Simulation summary

LAK on r2SCAN geometries predicts that an O atom (bonded to 1 Ga and 2 Zn; 3.50 Å from the defect) at an O vacancy holding one H (charge -1; as H on metal; the missing O was bonded to 1 Ga and 2 Zn; nearest metals Ga at 1.8 Å, Zn at 2.3 Å, Zn at 2.7 Å, In at 3.1 Å and Ga at 3.8 Å) in amorphous InGaZnO4 of low density (4.75 g/cm³) (remark: such values missed their lab check; a learned potential made the glass; metals trap two of the electrons, and in HSE06 such forms are almost never as stable as charge +1) has a quadrupole coupling C_Q of ¹⁷O of 4.36 MHz.